First-principles data

Selenium substituting for bromine (next to 2 K and 2 Sr) in KSrBr3 in Cmcm (1 of 18 replaced) was studied in DFT-r2SCAN, where its computed largest gap near E_F equals 3.268 eV and its computed energy gap between occupied and unoccupied states equals 0.967 eV.
Chlorine substituting for oxygen (next to 2 Nb) in K3Nb2BiO9 in P-3m1 (1 of 18 replaced) was studied in DFT-r2SCAN (remark: doubtful), where its computed largest gap near E_F equals 0.968 eV.